r²SCAN run on SrCa2(PO4)2 (R-3m) finished: electron effective mass = 1.60 m_0
r²SCAN+U run on Li3Al2VO6 (C2/m) finished: electron effective mass = 14.00 m_0